At the MS-PBEl level, a (100)-oriented intermetallic Fe3Ir surface (Pmmn) (6.0 Å film) shows a net magnetic moment μ of 2.01 μ_B/atom.
According to HSE06, a (010)-oriented intermetallic Fe4ZnGa surface (C2/m) (4.0 Å film) has a net magnetic moment μ of 1.97 μ_B/atom.
At the r²SCAN level, a (11-20)-oriented film of francium chromium selenide FrCrSe2 (about 8 Å thick (on the ordered crystal's own axes), with Na for the outermost Fr) shows a net magnetic moment μ of 0.75 μ_B/atom.
At the BEEF-vdW level, Cs4CrTe4 (I-42m) shows a net magnetic moment μ of 0.22 μ_B/atom.
According to PBEsol, the (11-20) surface plane of sodium praseodymium sulfide NaPrS2 (R-3m) (8.1 Å film) has a net magnetic moment μ of 0.50 μ_B/atom.
According to HSEsol, intermetallic Ru4Co3Au2 (Fmm2) (remark: not the ground state; doubtful: it relaxed to a cell whose proportions differ from the given one's by over 8%) has a net magnetic moment μ of 1.19 μ_B/atom.
At the HSE06 level, the (100) surface of LaNi9In2 (P4/mbm) (8.2 Å film) shows a net magnetic moment μ of 0.60 μ_B/atom.
At the LDA level, a (101)-oriented intermetallic Hf3Mn2Ir surface (P4/mmm) (12.0 Å film) shows a net magnetic moment μ of 0.33 μ_B/atom.
According to PBEsol, the lithium iron tin oxide LiFeSn2O6 (R3) has a net magnetic moment μ of 0.50 μ_B/atom.
At the r²SCAN+rVV10 level, the barium iron hydride BaFe2H6 (P6/mmm) shows a net magnetic moment μ of 0.57 μ_B/atom.
According to PBEsol, the (010) surface plane of thallium iron bromide TlFeBr3 (Pnma) (7.6 Å film) has a net magnetic moment μ of 0.80 μ_B/atom.
According to HSE06, intermetallic CrNi5 (P4/mmm) (remark: doubtful) has a net magnetic moment μ of 1.06 μ_B/atom.
According to PBEsol, the (100) surface plane of cesium rubidium manganese oxide Cs2RbMnO4 (Imm2) (15.7 Å film) has a net magnetic moment μ of 0.25 μ_B/atom.
At the PBEsol level, intermetallic Cu8Ti2Pt (C2/m) shows a net magnetic moment μ of 0.06 μ_B/atom.
At the WC level, the (001) surface of MoCo2 (Cmcm) (6.1 Å film) shows a net magnetic moment μ of 0.32 μ_B/atom.
According to PBEsol, a (11-20)-oriented intermetallic Ti4Co3Pd surface (R-3m) (4.2 Å film) has a net magnetic moment μ of 0.00 μ_B/atom.
At the OFR2 level, the cerium bromide CeBr3 (P63/m) shows a net magnetic moment μ of 0.25 μ_B/atom.
At the HSE06 level, a (11-20)-oriented CrTiSiN surface (R3m) (5.8 Å film) shows a net magnetic moment μ of 0.77 μ_B/atom.
At the LDA level, intermetallic Co4Pd2Ni (R3m) shows a net magnetic moment μ of 1.14 μ_B/atom.
At the r²SCAN level, a (11-20)-oriented intermetallic TiCoAl2 surface (R-3m) (5.5 Å film) shows a net magnetic moment μ of 0.54 μ_B/atom.
At the r²SCAN level, the (11-20) surface plane of tantalum vanadium nitride Ta3VN4 (P-6m2) (7.2 Å film) (remark: doubtful) shows a net magnetic moment μ of 0.05 μ_B/atom.
At the BEEF-vdW level, intermetallic FeCo2Pt (I-4m2) shows a net magnetic moment μ of 1.62 μ_B/atom.
According to HISS, a (101)-oriented intermetallic Sc4NbCo5 surface (P4/mmm) (12.1 Å film) has a net magnetic moment μ of 0.41 μ_B/atom.
According to vdW-DF-C09, a (100)-oriented intermetallic CoPt2Cu surface (I4/mmm) (7.6 Å film) has a net magnetic moment μ of 0.66 μ_B/atom.
At the LDA level, the manganese bromide MnBr2 (P63mc) shows a net magnetic moment μ of 1.67 μ_B/atom.
At the r²SCAN level, a (101)-oriented intermetallic Zr5RuFe4 surface (P4/mmm) (6.2 Å film) shows a net magnetic moment μ of 0.55 μ_B/atom.
According to HSE06, intermetallic Nb5CrMn4 (P4/mmm) has a net magnetic moment μ of 0.10 μ_B/atom.
At the WC level, the (110) surface of CrIrGa2 (Fm-3m) (10.7 Å film) shows a net magnetic moment μ of 0.80 μ_B/atom.
At the r²SCAN level, a (001)-oriented film of rubidium titanium selenide RbTiSe2 (about 8 Å thick (on the ordered crystal's own axes)) shows a net magnetic moment μ of 0.25 μ_B/atom.
According to LDA, the (110) surface of ZrCo2Al (Fm-3m) (4.2 Å film) has a net magnetic moment μ of 0.00 μ_B/atom.
At the mBEEF level, the (111) surface of CrIr3 (Pm-3m) (8.7 Å film) shows a net magnetic moment μ of 0.44 μ_B/atom.
At the BEEF-vdW level, intermetallic MnCu3In4 (I4/mmm) shows a net magnetic moment μ of 0.40 μ_B/atom.